InAlGa2AsSb3 [Pm, monoclinic] was studied in HSE (remark: doubtful: the gap is so narrow that the bands may be inverted), where its effective mass of electrons equals 0.05 m₀.
Pb5CdSe3Te3 [P3m1, trigonal] was studied in DFT-LDA, where its effective mass of electrons equals 0.15 m₀.
Ba2SrAs2 [P-3m1] was studied in HSE, where its effective mass of electrons equals 0.41 m₀.
KLi2LaP2 [P-3m1, trigonal] was studied in r²SCAN, where its effective mass of electrons equals 0.90 m₀.
Within r²SCAN, ordered MgS0.2Se0.8 [Immm, orthorhombic] (remark: doubtful) is found to have an effective mass of electrons of 0.31 m₀.
Within r²SCAN, BeZn3S4 [P-4m2, tetragonal] is found to have an effective mass of electrons of 0.24 m₀.
Within MVS, CsHBrI [Pm, monoclinic] (remark: doubtful) is found to have an effective mass of electrons of 0.53 m₀.
Within GGA-PBEsol, Sc2ZnTiO6 [R-3] (remark: doubtful) is found to have an effective mass of electrons of 1.61 m₀.
Within r²SCAN, Cs3RbAu2P2 [Pm, monoclinic] is found to have an effective mass of electrons of 0.42 m₀.
Within DFT-LDA, NaAgC2 [P4/mmm, tetragonal] is found to have an effective mass of electrons of 0.32 m₀.
BaPbSn2F8 [Imm2, orthorhombic] was studied in HSE (remark: doubtful), where its effective mass of electrons equals 1.33 m₀.
Within r²SCAN, FrCsPb2F6 [Fm-3m, cubic] is found to have an effective mass of electrons of 0.43 m₀.